compound; symmetry; case; theory; remark; result
ordered NaLiZnSe1.5S0.5; Cm; -; DFT (PBEsol); -; electron effective mass 0.15 m_0
Ca2HgP2; I4/mmm; -; DFT (PBEsol); -; formation energy from the elements -0.81 eV per atom
La2Pt4ZnAg3; C222; +2% biaxial strain in the (100) plane, other dimensions held; r2SCAN meta-GGA; without LO-TO splitting; highest-frequency Γ mode without LO–TO splitting 160 cm⁻¹
ordered CsMg0.5Cd0.5As; P-4m2; -; HSE06 hybrid DFT; -; V/N 31.9 Å^3/atom